Computed values

Task: estimate the DFT-PBEsol result for trigonal Al2Ba2O9SnSr (space group P-3m1).
Answer: enthalpy of formation -2.56 eV/atom

Task: estimate the optB88-vdW result for cubic AgBiSr (space group F-43m) (remark: doubtful: it includes the strain energy of another functional's geometry).
Answer: enthalpy of formation -0.58 eV/atom

Q: What does DFT-PBEsol give for La4PtSeTe2 (space group Imma)?
A: The enthalpy of formation is -1.53 eV/atom.

Q: What does DFT (LDA) give for Hf4InC2Sb (space group P-6m2) (remark: doubtful: it includes the strain energy of another functional's geometry)?
A: The enthalpy of formation is -0.82 eV/atom.

Task: estimate the DFT-HSE06 result for orthorhombic Co4Ge4Nb3 (space group Immm).
Answer: enthalpy of formation -0.20 eV/atom

Q: What does DFT-PBEsol give for triclinic Cl2In2SSb4Se7 (space group P1)?
A: The enthalpy of formation is -0.44 eV/atom.

Q: What does DFT (LDA) give for trigonal discandium trisulfide (Sc2S3) (space group P-3m1) (remark: doubtful: it includes the strain energy of another functional's geometry)?
A: The enthalpy of formation is -2.00 eV/atom.
As measured, Sc2S3 (Fddd) has a formation enthalpy of -1171.5 kJ/mol, or -2.4284 eV/atom (298 K).

Q: What does DFT-HSE06 give for hexagonal AgY2 (space group P-62m) (remark: doubtful: it includes the strain energy of another functional's geometry)?
A: The enthalpy of formation is -0.20 eV/atom.

Task: estimate the vdW-DF-cx result for monoclinic Br2I2OW (space group C2/m).
Answer: enthalpy of formation -1.29 eV/atom

Task: estimate the PET-OMat-S (machine-learned potential) result for triclinic GeKTe3 (space group P-1).
Answer: enthalpy of formation -0.41 eV/atom

Task: estimate the PBEsol+D3(BJ) result for monoclinic O5SeSn (space group C2/c) (remark: doubtful: it includes the strain energy of another functional's geometry).
Answer: enthalpy of formation -1.02 eV/atom

Task: estimate the PET-MAD-S 1.6 (machine-learned potential) result for trigonal Cl5Fr4IK2 (space group P-3m1).
Answer: enthalpy of formation -2.08 eV/atom